Calculated properties

According to DFT-HSE06, oxygen-vacancy–fluorine complex near the interface of an amorphous HfO2 film on amorphous In2O3 (2.4 Å deep in a-In2O3, measured from interface 1) (remark: one site in one model; a lower structure may be missing; not checked against measurements) has an Eb (positive if bound) vs. interstitial F 5.8 Å into amorphous In2O3, EF at the valence band maximum of amorphous In2O3 of -1.44 eV, a F binding energy relative to interstitial F 5.8 Å into a-In2O3, positive if bound, EF at midgap of a-In2O3 of 0.59 eV and an E_bind (> 0 if bound) relative to interstitial F 5.8 Å into amorphous In2O3, EF at CBM (a-In2O3) of 1.21 eV.